BaSrFeBiO6 (space group F-43m), +1% uniaxial strain along [110] | PET-OMat-S (machine-learned potential) (remark: not the ground state) | energy difference ΔE with respect to the unstrained lattice 0.771 meV/atom | σ<sub>uniaxial</sub> (tensile > 0) 1.715 GPa
SnGeO<sub>4</sub> (space group Pmn2<sub>1</sub>, #31), sheared by +2.25% between the [001] and [100] axes | rigid-ion Morse (force field) | energy difference ΔE with respect to the unstrained lattice 1.977 meV/atom | shear component of the stress tensor 2.643 GPa
ZrTi3O8 (space group Cm), +1% biaxial strain in the (010) plane | CHGNet 0.3.0 (machine-learned potential) | energy difference ΔE with respect to the unstrained lattice 1.511 meV/atom | average in-plane stress (tensile positive) 1.942 GPa
Al<sub>2</sub>GaB<sub>2</sub>As<sub>5</sub> (space group Imm2, #44), [100] axis strained uniaxially by -3% | DFT-LDA | energy difference ΔE with respect to the unstrained lattice 8.711 meV/atom | σ<sub>uniaxial</sub> (tensile > 0) -5.184 GPa
SnHg<sub>2</sub>Se<sub>4</sub> (space group I-4, #82), (001) biaxial strain, ε = -1% | DFT-LDA | energy difference ΔE with respect to the unstrained lattice 1.002 meV/atom | average in-plane stress (tensile positive) -0.585 GPa
CdZn4S5 (space group R3m), +1.2% biaxial strain in the (0001) plane | PET-OMAD-S (machine-learned potential) | energy difference ΔE with respect to the unstrained lattice 2.430 meV/atom | average in-plane stress (tensile positive) 1.590 GPa
MoIrO<sub>5</sub> (space group Pmma, #51), sheared by +3.6% between the [001] and [010] axes | PET-MAD-S 1.6 (machine-learned potential) | energy difference ΔE with respect to the unstrained lattice 3.316 meV/atom | shear component of the stress tensor 2.530 GPa
cubic CeO<sub>2</sub>, (111) biaxial strain, ε = +2% | DFT (PBEsol) | energy difference ΔE with respect to the unstrained lattice 7.247 meV/atom | average in-plane stress (tensile positive) 4.535 GPa
Cd<sub>4</sub>Sc (space group I4/m, #87), [001] axis strained uniaxially by -3% | MACE-MPA-0 (machine-learned potential) | energy difference ΔE with respect to the unstrained lattice 2.218 meV/atom | σ<sub>uniaxial</sub> (tensile > 0) -0.975 GPa
21R-SiC, ε = +4.5% along [0001], all other strain components zero | non-SCC DFTB (tight binding) | energy difference ΔE with respect to the unstrained lattice 14.19 meV/atom | σ<sub>uniaxial</sub> (tensile > 0) 5.357 GPa
Ni<sub>6</sub>GeSi (space group P4/mmm, #123), (001) biaxial strain, ε = -2% | PET-OMAD-S (machine-learned potential) | energy difference ΔE with respect to the unstrained lattice 9.345 meV/atom | average in-plane stress (tensile positive) -7.341 GPa
W<sub>2</sub>Se<sub>3</sub>Te (space group P-3m1, #164), sheared by +5.4% between the [1-100] and [11-20] axes | rVV10 | energy difference ΔE with respect to the unstrained lattice 13.12 meV/atom | shear component of the stress tensor 3.428 GPa
Co<sub>6</sub>NbTi (space group P4/mmm, #123), ε = +2% along [001], all other strain components zero | DFT (PBEsol) (remark: doubtful) | energy difference ΔE with respect to the unstrained lattice 4.455 meV/atom
Ti<sub>3</sub>ZrSi<sub>4</sub> (space group P2<sub>1</sub>/m, #11), [010] axis strained uniaxially by +1.5% | r2SCAN meta-GGA | energy difference ΔE with respect to the unstrained lattice 2.121 meV/atom | σ<sub>uniaxial</sub> (tensile > 0) 3.138 GPa
tetragonal BaTiO3 (space group P4mm), +1.2% uniaxial strain along [110] | rigid-ion Morse (force field) (remark: doubtful) | energy difference ΔE with respect to the unstrained lattice 1.295 meV/atom | σ<sub>uniaxial</sub> (tensile > 0) 2.684 GPa
hexagonal WSi2 (space group P6222), -3% biaxial strain in the (0001) plane | DFT (PBE) | energy difference ΔE with respect to the unstrained lattice 35.08 meV/atom | average in-plane stress (tensile positive) -14.50 GPa
GeSi<sub>9</sub> (space group R3m, #160), ε = +2% along [1-100], all other strain components zero | SevenNet-0 (machine-learned potential) | energy difference ΔE with respect to the unstrained lattice 3.824 meV/atom | σ<sub>uniaxial</sub> (tensile > 0) 2.889 GPa
NiPtCoMn (space group Pmmm, #47), under biaxial strain of -2.25% in the (100) plane, other dimensions fixed | MACE-MPA-0 (machine-learned potential) | energy difference ΔE with respect to the unstrained lattice 19.99 meV/atom | average in-plane stress (tensile positive) -11.88 GPa
ferberite (WFeO<sub>4</sub>), [001] axis strained uniaxially by +0.8% | PET-OMat-S (machine-learned potential) | energy difference ΔE with respect to the unstrained lattice 0.413 meV/atom | σ<sub>uniaxial</sub> (tensile > 0) 1.396 GPa
Li2Fe3TeO8 (space group P63mc), +3% biaxial strain in the (0001) plane | MACE-MPA-0 (machine-learned potential) | energy difference ΔE with respect to the unstrained lattice 12.69 meV/atom | average in-plane stress (tensile positive) 5.878 GPa
TaW<sub>2</sub>Nb (space group P2/m, #10), (001) biaxial strain, ε = -0.8% | r2SCAN meta-GGA (remark: doubtful) | energy difference ΔE with respect to the unstrained lattice 1.788 meV/atom
high-temperature clinoenstatite (MgSiO<sub>3</sub>), [001] axis strained uniaxially by -1% | PET-MAD-S 1.6 (machine-learned potential) | energy difference ΔE with respect to the unstrained lattice 0.644 meV/atom | σ<sub>uniaxial</sub> (tensile > 0) -1.849 GPa
TiZrSe<sub>4</sub>, ultrathin sheet, strained +1% along both in-plane axes | GFN1-xTB (tight binding) | energy difference ΔE with respect to the unstrained lattice 1.015 meV/atom | average in-plane stress σ<sub>2D</sub> (+ tensile, − compressive) 0.426 N/m
Al<sub>2</sub>Ga<sub>5</sub>InSe<sub>8</sub> (space group P3m1, #156), (0001) biaxial strain, ε = +3% | SevenNet-l3i5+D3(BJ) (machine-learned potential) | energy difference ΔE with respect to the unstrained lattice 13.73 meV/atom | average in-plane stress (tensile positive) 2.777 GPa
CrNbW<sub>2</sub>N<sub>4</sub> (space group P3m1, #156), under biaxial strain of +2% in the (0001) plane, other dimensions fixed | CHGNet 0.3.0 (machine-learned potential) | energy difference ΔE with respect to the unstrained lattice 13.75 meV/atom | average in-plane stress (tensile positive) 9.844 GPa
Zn<sub>3</sub>HgTe<sub>4</sub> (space group P3m1, #156), under biaxial strain of +3% in the (11-20) plane, other dimensions fixed | Stillinger-Weber (force field) | energy difference ΔE with respect to the unstrained lattice 18.55 meV/atom | average in-plane stress (tensile positive) 3.237 GPa
AlLaO<sub>3</sub> (space group I4/mcm, #140), [001] axis strained uniaxially by +3% | DFT (PBE) | energy difference ΔE with respect to the unstrained lattice 6.873 meV/atom | σ<sub>uniaxial</sub> (tensile > 0) 6.632 GPa
GeSSe, ultrathin sheet, strained -1.5% along both in-plane axes | PBE+D3(BJ) | energy difference ΔE with respect to the unstrained lattice 5.759 meV/atom | average in-plane stress σ<sub>2D</sub> (+ tensile, − compressive) -1.316 N/m
Hf8O13 (space group R-3), -0.8% biaxial strain in the (10-10) plane | PET-MAD-S 1.6+D3(BJ) (machine-learned potential) | energy difference ΔE with respect to the unstrained lattice 1.147 meV/atom | average in-plane stress (tensile positive) -1.692 GPa
C (space group Fd-3m, #227), [110] axis strained uniaxially by -1% | GFN1-xTB (tight binding) | energy difference ΔE with respect to the unstrained lattice 2.118 meV/atom | σ<sub>uniaxial</sub> (tensile > 0) -12.27 GPa
ZrHf<sub>3</sub>N<sub>4</sub> (space group Cmmm, #65), (001) biaxial strain, ε = +2% | SevenNet-0 (machine-learned potential) | energy difference ΔE with respect to the unstrained lattice 10.51 meV/atom | average in-plane stress (tensile positive) 7.049 GPa
ZnLiC<sub>12</sub> (space group P6/mmm, #191), (11-20) biaxial strain, ε = +1.6% | MACE-MPA-0 (machine-learned potential) (remark: doubtful: it relaxed to a cell whose proportions differ from the given one's by over 8%) | energy difference ΔE with respect to the unstrained lattice 6.423 meV/atom | average in-plane stress (tensile positive) 5.279 GPa